Simulation summary

r2SCAN+rVV10 gives a single Ir adatom on Ir(111) with Cr in a quarter of its top layer (remark: not checked against measurements; the program warned about an electronic state; the added element's arrangement is assumed) an adatom migration barrier for hopping in the most favourable direction of 0.211 eV. RPBE gives a single platinum atom on the (110) face of molybdenum (remark: the same calculation in r2SCAN+rVV10 missed its lab check on barriers) an adatom migration barrier for hopping in the most favourable direction of 0.500 eV. r2SCAN+rVV10 predicts that a single rhenium atom on the (211) face of tungsten (remark: this method missed its lab check on barriers; the program warned about an electronic state; the slab's magnetism may be an artefact) has an adatom migration barrier for hopping in the most favourable direction of 0.951 eV. PBEsol gives an isolated Ru adatom on Cu(111) with 25% Ni in the top layer (remark: not checked against measurements; the added element's arrangement is assumed) an adatom migration barrier for hopping in the most favourable direction of 0.558 eV.